Computed values

When sphalerite-type cadmium telluride (+1.5% biaxial strain in the (001) plane) is calculated with DFT-LDA, the E(ε) − E(0) is 2.010 meV atom⁻¹ and the direction-averaged in-plane stress σ_ip (positive for tension) is 0.632 GPa.
When Tl2MnCoBr6 in #164 (+2.25% biaxial strain in the (0001) plane, other dimensions held) is calculated with PET-OMat-S (machine-learned potential), the E(ε) − E(0) is 2.671 meV atom⁻¹ and the direction-averaged in-plane stress σ_ip (positive for tension) is 0.558 GPa.